Computed values

## 4H-silicon carbide, nearest-neighbor As$_{\mathrm{Si}}$–Be$_{\mathrm{Si}}$ pair, 4H polytype, charge 0, spin 1/2, on the hexagonal site of Si and the quasi-cubic site of Si, about C1 symmetry, nucleus: Be with 3 C at 1.81 to 1.84 Å, part of the defect, 2.26 Å from the atom with the most spin
PBEsol on HSE06 geometries results
isotropic part of the beryllium-9 hyperfine coupling tensor: 0.05 MHz
dipolar hyperfine coupling constant T of ⁹Be (A∥ = a$_{iso}$ + 2T): -1.18 MHz
⁹Be nuclear quadrupolar coupling constant C$_{Q}$: 1.43 MHz
Voronoi spin population of the atom: 0.052 electrons

## beta-gallium oxide, nearest-neighbor Be$_{\mathrm{Ga}}$–F$_{\mathrm{O}}$ pair, charge +1, spin 1/2, on the Ga site with 4 O at a mean 1.84 Å and the O site with 3 Ga at a mean 1.91 Å, about C1 symmetry, nucleus: Be with 3 O at 1.59 to 1.74 Å and 1 F at 1.71 Å, part of the defect, 1.74 Å from the atom with the most spin
PBEsol on HSE06 geometries results
isotropic part of the beryllium-9 hyperfine coupling tensor: 1.76 MHz
dipolar hyperfine coupling constant T of ⁹Be (A∥ = a$_{iso}$ + 2T): -0.88 MHz
⁹Be nuclear quadrupolar coupling constant C$_{Q}$: -0.82 MHz
Voronoi spin population of the atom: -0.004 electrons

## h-boron nitride, nearest-neighbor Al$_{\mathrm{B}}$–Be$_{\mathrm{B}}$ pair, at the measured lattice, charge 0, spin 1/2, about C1 symmetry, nucleus: Be with 3 N at 1.54 to 1.59 Å, part of the defect, 1.59 Å from the atom with the most spin
PBEsol on HSE06 geometries results
isotropic part of the beryllium-9 hyperfine coupling tensor: 3.91 MHz
dipolar hyperfine coupling constant T of ⁹Be (A∥ = a$_{iso}$ + 2T): -1.31 MHz
⁹Be nuclear quadrupolar coupling constant C$_{Q}$: 2.25 MHz
Voronoi spin population of the atom: 0.010 electrons

## cubic diamond (carbon), nearest-neighbor Be$_{\mathrm{C}}$–Be$_{\mathrm{C}}$ pair, charge +1, spin 1/2, about Cs symmetry, nucleus: Be with 6 C at 1.60 to 1.97 Å and 1 Be at 1.84 Å, part of the defect, 3.22 Å from the atom with the most spin
r²SCAN on HSE06 geometries results
isotropic part of the beryllium-9 hyperfine coupling tensor: 0.69 MHz
dipolar hyperfine coupling constant T of ⁹Be (A∥ = a$_{iso}$ + 2T): -1.02 MHz
⁹Be nuclear quadrupolar coupling constant C$_{Q}$: 1.70 MHz
Voronoi spin population of the atom: 0.020 electrons